DFT results

We ran hybrid DFT (HSE06) on KIn2Cu3P2 (space group R-3m) (on the lattice of KNa2Cu3P2) and found that its theoretical band gap is 0.00 eV.

We ran HSE12 on VCdMgO4 (space group Cm, no. 8) and found that its transverse speed of sound in a polycrystal is 3.158 km/s and its elastic Debye temperature is 459.1 K.